{"formula": "Pb₂Hg₃ZnS₆", "sg": "P3m1, no. 156", "xc": "TASK", "theoretical Eg [eV]": 1.48}
{"formula": "YFeC₂", "sg": "P4/nmm, no. 129", "case": "constrained to the LuFeC₂ lattice", "xc": "HSE03", "theoretical Eg [eV]": 0.00}
{"formula": "calcium tungsten oxide", "sg": "I4₁/a, no. 88", "xc": "DFT-HSE06", "theoretical Eg [eV]": 5.74}
{"formula": "GeSi10C5", "sg": "P3m1", "case": "at 16 GPa", "xc": "DFT-HSE06", "theoretical Eg [eV]": 0.00}